Computed values

At the r2SCAN level, an As_Zr center in ordered Hf0.5Zr0.5O2 (space group P21) (atomically ordered alloy) shows a QTAIM charge of the As atom with the defect in the +1 charge state of 2.79 e and a QTAIM charge of the As atom with the defect in the -1 charge state of 1.84 e.